| Formula | System | Theory | Remark | Result |
|---|---|---|---|---|
| Ru(0001) surface with a 1/4 ML p(2×2) oxygen adlayer in hcp hollow sites | surface Ru atom (bonded to 9 Ru, and to Cl of the adsorbate; 1.2 Å below the adsorbate-free surface's top heavy atom) beside intact adsorbed SiMe3Cl, coverage 0.99 per nm² | r2SCAN+rVV10 | at best metastable, as a reacted form is lower | minimum bond distance r_min(Ru–Ru) 2.58 angstrom; maximum Ru–Ru bond length 2.72 angstrom; substrate–adsorbate bond distance d(Ru–Cl) 2.54 angstrom |
| rutile TiO2 with 1 Y for Ti and 1 V for Ti in 8 formula units | lowest arrangement found, stress-free, space group Cm, the ideal rutile cell's axes a ≤ b | PBEsol on r2SCAN+rVV10 geometries | this method missed its lab check; functionals give different forms of the rutile cell | electronic dielectric constant along a 6.25; electronic dielectric constant ε∞ along b 6.25; electronic (ion-clamped) permittivity along c 6.99 |